First-principles data

When trigonal C₄Mo₂TaW (No. 156) is calculated with HSE06 hybrid DFT, the computed energy band gap is 0.00 eV.
When tetragonal CuLu₃Sb₂Te₂ (No. 115) is calculated with r2SCAN meta-GGA (remark: without LO-TO splitting), the maximum zone-center phonon frequency (no LO-TO splitting) is 171 cm-1.
We ran HISS+SOC on cubic Ag₄MgSn (No. 216) (on the lattice of MgCu4Sn) and found that its density of states within about 0.2 eV of the Fermi energy is 0.102 states/eV per atom.
When tetragonal Mg₂ScSn (No. 123) (+2.4% biaxial strain in the (001) plane, other dimensions held) is calculated with WC, the minimum optical phonon frequency ω_min at the Γ point (imaginary modes negative) is 139.2 cm-1.
When triclinic Bi₂Cs₂O₅ (No. 1) is calculated with MACE-MPA-0+D3(BJ) (machine-learned potential), the minimum optical phonon frequency ω_min at the Γ point (imaginary modes negative) is 48.70 cm-1.
We ran DFT (PBEsol) on tetragonal Pd₂PtTa (No. 123) and found that its heat of formation is -0.44 eV per atom.
We ran r2SCAN meta-GGA on tetragonal GeLaPRu₂ (No. 107) (+1% biaxial strain in the (001) plane) and found that its minimum optical phonon frequency ω_min at the Γ point (imaginary modes negative) is 108.1 cm-1.
When Mg3BiI3 (Pm) is calculated with HSE06 hybrid DFT, the computed lowest direct band-gap energy E_dir is 1.639 eV and the directionally averaged hole effective mass (harmonic mean) is 0.334 m0.
When trigonal AlGe₂La (No. 164) is calculated with r2SCAN meta-GGA, the density of states within about 0.2 eV of the Fermi energy is 0.360 states/eV per atom.
When Li2In2Se3Te (C2) is calculated with r2SCAN meta-GGA, the volumetric mass density is 4.514 g cm⁻³, the mean distance to the closest neighbouring atom is 2.596 angstrom, the lattice parameter a is 13.36 angstrom, the unit cell dimension b is 6.069 angstrom, the c-axis lattice parameter is 6.173 angstrom and the conventional unit-cell parameter β is 116.7 deg.
We ran r2SCAN meta-GGA on trigonal Cd₅MgTe₆ (No. 156) and found that its minimum optical phonon frequency ω_min at the Γ point (imaginary modes negative) is 18.62 cm-1, its directionally averaged lattice thermal conductivity κ_L at 300 K is 4.467 W/(m K), its κ_L perpendicular to c at 300 K is 4.860 W/(m K) and its κ_l,avg (300 K, no isotope scattering) is 4.545 W/(m K).
When D03 Mg₃Nd is calculated with SevenNet-0 (machine-learned potential) (remark: without LO-TO splitting), the maximum zone-center phonon frequency (no LO-TO splitting) is 194 cm-1.
We ran SCAN on orthorhombic Al₂NP (No. 25) and found that its density of states within about 0.4 eV of the Fermi energy is 0.034 states/eV per atom.
We ran optB86b-vdW on Li2SnGeSe3S (Cm) (+1.6% biaxial strain in the (100) plane, other dimensions held) and found that its computed lowest direct band-gap energy E_dir is 1.618 eV.
We ran r2SCAN meta-GGA on tetragonal RuTi₂Zn (No. 123) (-1% uniaxial strain along [001]) and found that its mean transverse strain ε_trans is 0.305 %.
When rhombohedral rubidium hexachlorozirconate (Rb₂ZrCl₆) (No. 148) is calculated with DFT (PBEsol), the lattice parameter a is 7.155 angstrom, the c-axis lattice parameter is 17.52 angstrom, the volumetric mass density is 3.046 g cm⁻³ and the mean distance to the closest neighbouring atom is 2.697 angstrom. Experiment gives Rb2ZrCl6 (Fm-3m) a density of 2.94 g/cm³ (298 K).